First-principles data

| Crystal | System | Method | Remark | Oxygen-17 quadrupolar coupling C_Q [MHz] |
|---|---|---|---|---|
| amorphous InGaZnO4 | O atom (bonded to 2 In and 1 Ga; 3.51 Å from the defect) at an O vacancy (charge +2; the missing O was bonded to 3 In and 1 Zn; nearest metals In at 2.2 Å, Zn at 2.3 Å, In at 2.4 Å, In at 2.6 Å and Ga at 3.1 Å) | HSE06 on r2SCAN geometries | such values missed their lab check; a learned potential made the glass | 4.18 |